DFT results

interstitial B at the Σ9 (221)[1-10] symmetric tilt grain boundary in fluorite CoSi2 (ground-state solute position, one solute per 1.27 nm² of boundary) was studied in DFT (r2SCAN), where its Bader partial charge of the B impurity atom equals -1.95 e.